Calculations on a (100) film of Sc2Pt2Ga (about 8 Å thick (on the ordered crystal's own axes), with Al for the outermost Ga) with r2SCAN meta-GGA yield a density of states within about 0.2 eV of the Fermi level of 0.677 states/eV per atom. With r2SCAN meta-GGA, we obtain for the (100) surface of Ta2Mo in C2/m, no. 12 (slab thickness = 12.0 Å) a work function of 3.94 eV. With r2SCAN meta-GGA, we obtain for a neutral vacancy on the Ca sublattice (V_Ca) in CaNiSb2 in P4/nmm, no. 129 (supercell of 32 atoms) a mean outward shift of the defect site's first shell of neighbours of -0.018 Å and a largest shift of a host atom of 0.178 Å. Calculations on RhZn2Ga in P63/mmc, no. 194 with TM (remark: doubtful: it includes the strain energy of another functional's geometry) yield a formation energy of -0.32 eV/atom. Calculations on Hf12Co3Pt in Fm-3, no. 202 with BEEF-vdW yield a calculated band gap of 0.00 eV. Calculations on Y3PtPd2Sn3 in P-62m, no. 189 with PET-MAD-S 1.6 (machine-learned potential) yield a volume of 21.8 Å³/atom. With SCAN+rVV10, we obtain for a two-dimensional structure of ZrTe3 in P21/m, no. 11 (3L) (remark: doubtful) a work function of 4.97 eV. With r2SCAN meta-GGA, we obtain for a (001)-oriented film of ZrGa2Al3 (~12 Å thick, indexed on the ordered crystal's axes, outermost Al replaced by Ge) a work function of 4.17 eV. Calculations on a Ta dopant on a vanadium site (Ta_V) in trirutile WV2O6 (sublattice concentration 1/8) with r2SCAN meta-GGA yield a density of states within about 0.4 eV of the Fermi level of 0.288 states/eV per atom, a spin polarisation near the Fermi level of 94.58 %, a net spin moment of the cell of 16 μB and a largest spin moment on one atom of 1.728 μB. Calculations on Y10Ga3As3 in P-62m, no. 189 with HSE06 hybrid DFT yield an elastic constant C33 of 116.1 GPa, an elastic constant C44 of 44.43 GPa and a Poisson's ratio (Hill average) of 0.206. Calculations on a two-dimensional structure of HfSeHBr in R3m, no. 160 (1-layer) with r2SCAN+SOC yield a mean electron effective mass of 1.76 m_e. With r2SCAN meta-GGA, we obtain for a neutral Ge-on-Mn antisite (Ge_Mn) (next to 3 Al, 2 Ge and 7 Mn) in Mn4AlGe in Pmc21, no. 26 (supercell of 24 atoms) a density of states within about 0.4 eV of the Fermi level of 0.631 states/eV per atom, a spin polarisation near the Fermi level of -27.37 %, a net spin moment of the cell of 47.25 μB and a largest spin moment on one atom of 3.566 μB. With DFT (PBEsol), we obtain for a Zn dopant on a Ge site (Zn_Ge) in V5B2Ge in Fmmm, no. 69 (sublattice concentration 1/4) (remark: doubtful: it relaxed to a cell whose proportions differ from the given one's by over 8%) a density of states within about 0.4 eV of the Fermi level of 0.555 states/eV per atom. With r2SCAN+D3(BJ), we obtain for Ru substituting for Ta in Ta2PdS6 in C2/m (1 in 6) a density of states within about 0.4 eV of the Fermi level of 0.172 states/eV per atom. Calculations on the (100) surface of WRu4Al3 in I4/mmm, no. 139 (slab thickness = 8.5 Å) with r2SCAN meta-GGA yield a work function of 4.87 eV. With HSE06 hybrid DFT, we obtain for the (100) surface of Pt2GeBi in Pbcm, no. 57 (slab thickness = 7.8 Å) (remark: doubtful: it includes the strain energy of another functional's geometry) a surface energy of 0.46 J/m2. With HSE06 hybrid DFT, we obtain for the (100) surface of Mg2Rh2Si in P4/mbm, no. 127 (slab thickness = 9.1 Å) a density of states within about 0.2 eV of the Fermi level of 0.431 states/eV per atom. With HLE17, we obtain for the (10-10) surface of SrMgAl4 in P6/mmm, no. 191 (slab thickness = 12.0 Å) (remark: doubtful) a density of states within about 0.2 eV of the Fermi level of 0.369 states/eV per atom. Calculations on Ta3Nb2Fe in Cmmm, no. 65 with MACE-MPA-0 (machine-learned potential) yield a shear modulus (Hill average) of 58.37 GPa, a Young's modulus (Hill average) of 160.3 GPa, a Poisson's ratio (Hill average) of 0.373, a longitudinal speed of sound in a polycrystal of 4.755 km/s, a transverse speed of sound in a polycrystal of 2.141 km/s and an elastic Debye temperature of 279.3 K. Calculations on the (001) surface of NpSb in Fm-3m (9.2 Å film) with DFT (PBEsol) yield a surface energy of 0.84 J/m2. With r2SCAN+SOC, we obtain for the (010) surface of Pd4BiAs3 in Imm2, no. 44 (slab thickness = 12.0 Å) (remark: doubtful: it includes the strain energy of another functional's geometry) a surface energy of 1.05 J/m2. Calculations on a N dopant on a P site (N_P) in Al4PAs3 in Amm2, no. 38 (sublattice concentration 1/4) with HSE06@PBE yield a calculated widest gap near the Fermi level of 1.626 eV and a calculated gap between filled and empty levels of 1.626 eV. With DFT (PBEsol), we obtain for rock-salt CdS in Fm-3m a bulk modulus of 84 GPa. Experiment gives CdS (P63mc) a bulk modulus of 61.5 GPa. Calculations on the (10-10) surface of Ti6ZnAs2 in P-62m, no. 189 (slab thickness = 17.8 Å) with MACE-MPA-0 (machine-learned potential) yield a surface energy of 1.55 J/m2.